LDA predicts that a neutral Zn monovacancy (site 3 of 5) in Ca$_{2}$Zn$_{7}$Al [P$\bar{4}$m2, no. 115] (30-atom simulation cell) has a density of states N(E) averaged over approximately E$_{F}$ ± 0.4 eV of 0.487 states/eV per atom. r2SCAN predicts that W$_{4}$NbMoGe$_{4}$Si$_{8}$ [Amm2, no. 38] has a density of states N(E) averaged over approximately E$_{F}$ ± 0.4 eV of 0.218 states/eV per atom and an E$_{mix}$ (ref. W$_{2}$MoGe$_{2}$Si$_{4}$ and W$_{2}$NbGe$_{2}$Si$_{4}$, both Fmm2) of 1.778 meV/atom. vdW-DF-cx predicts that a neutral Zn vacancy (site 1 of 5) in MgZn5S3Te3 [P3m1] (36-atom cell, from the pure elements) (remark: doubtful: it includes the strain energy of another functional's geometry) has an energy of formation of 2.21 eV. r2SCAN gives the (11$\bar{2}$0) facet of Na$_{2}$SrO$_{2}$ [P$\bar{3}$m1, no. 164] (11.2 Å thick film) a VBM depth below vacuum of 3.67 eV. r2SCAN predicts that a neutral Rh monovacancy in Fe$_{4}$Rh$_{4}$Ni$_{5}$ [P$\bar{1}$, no. 2] (26-atom supercell, elemental reference states) has an energy of formation of 1.93 eV. PBEsol gives a neutral Al monovacancy (site 1 of 4) in Mo$_{3}$Cu$_{4}$Al$_{4}$ [Cm, no. 8] (33-atom simulation cell) a density of states N(E) averaged over approximately E$_{F}$ ± 0.4 eV of 0.574 states/eV per atom. HSE06 gives the (11-20) surface of CoPtNi3 [R3m] (7.7 Å film) a total magnetic moment per atom of 1.00 Bohr magnetons per atom. LDA gives a neutral Mo-on-W antisite (8-fold site) in Ta2W3Mo2 [C2/m] (28-atom cell) a density of states N(E) averaged over approximately E$_{F}$ ± 0.4 eV of 0.555 states/eV per atom.